Calculated properties

- AgFr$_{2}$SbBr$_{2}$Cl$_{4}$ (space group I4/mmm, no. 139): r2SCAN+D4 lowest zone-center optical phonon frequency (negative if imaginary) 24.84 1/cm, average high-frequency dielectric constant 4.480, n$_{avg}$ (long-wavelength limit, mean over directions) 2.116, linear birefringence (e-ray index minus o-ray index) 0.176
- pyrite-type GeN$_{2}$: PBEsol lowest zone-center optical phonon frequency (negative if imaginary) 217.4 1/cm, average high-frequency dielectric constant 7.429, n$_{avg}$ (long-wavelength limit, mean over directions) 2.726, linear birefringence (e-ray index minus o-ray index) 0.000
- Ti$_{2}$GeN (space group P6$_{3}$/mmc, no. 194): SevenNet-l3i5 (machine-learned potential) lowest zone-center optical phonon frequency (negative if imaginary) 75.63 1/cm
- Li$_{3}$PTe$_{4}$ (space group I$\bar{4}$3m, no. 217): SevenNet-l3i5 (machine-learned potential) lowest zone-center optical phonon frequency (negative if imaginary) -35.91 1/cm
- Ga5AlP2As4 (space group R3): GFN1-xTB (tight binding) lowest zone-center optical phonon frequency (negative if imaginary) 54.15 1/cm
- Pt5SnP (space group P4/mmm): PET-OMat-S (machine-learned potential) lowest zone-center optical phonon frequency (negative if imaginary) 48.30 1/cm
- Sn$_{3}$Ni$_{2}$Cu$_{4}$Sb$_{3}$ (space group R32, no. 155): PBEsol lowest zone-center optical phonon frequency (negative if imaginary) 78.31 1/cm
- Zn$_{2}$Cd$_{3}$Te$_{5}$ (space group R3m, no. 160): Stillinger-Weber (force field) lowest zone-center optical phonon frequency (negative if imaginary) 29.27 1/cm
- Sn$_{3}$Si$_{5}$GeC$_{3}$ (space group Cm, no. 8), (001) biaxial strain, ε = +1.5%: PET-OMAD-S (machine-learned potential) lowest zone-center optical phonon frequency (negative if imaginary) 99.16 1/cm
- Ti3Pt3GeSi2 (space group Imm2): r2SCAN lowest zone-center optical phonon frequency (negative if imaginary) 102.9 1/cm, Tr(κ$_{L}$)/3 at 300 K 22.70 W/mK, κ$_{l}$,avg (300 K, no isotope scattering) 23.23 W/mK
- InAuAg$_{2}$ (space group P4/mmm, no. 123): PBEsol lowest zone-center optical phonon frequency (negative if imaginary) 74.76 1/cm
- ZrMoN (space group P4/nmm), at 16 GPa: MACE-MPA-0 (machine-learned potential) lowest zone-center optical phonon frequency (negative if imaginary) 140.8 1/cm
- Li$_{2}$PtCa (space group P4/mmm, no. 123): MACE-MPA-0 (machine-learned potential) lowest zone-center optical phonon frequency (negative if imaginary) -57.51 1/cm
- NiAs-type magnesium selenide (space group P6$_{3}$/mmc, no. 194), (0001) biaxial strain, ε = -0.75%: PBEsol lowest zone-center optical phonon frequency (negative if imaginary) 127.2 1/cm, Tr(κ$_{L}$)/3 at 300 K 5.555 W/mK, lattice thermal conductivity κ$_{⊥}$ (normal to c) at 300 K 4.856 W/mK, c-axis phonon thermal conductivity κ$_{ph}$ at T = 300 K 6.955 W/mK, κ$_{l}$,avg (300 K, no isotope scattering) 5.746 W/mK
- Hg$_{3}$CdBeS$_{5}$ (space group R3m, no. 160): HSE06 lowest zone-center optical phonon frequency (negative if imaginary) 21.72 1/cm
- lithium peroxide (space group P4$_{2}$/mnm, no. 136), uniaxial strain ∥ [100]: -1.6%: HSE06 lowest zone-center optical phonon frequency (negative if imaginary) 135.3 1/cm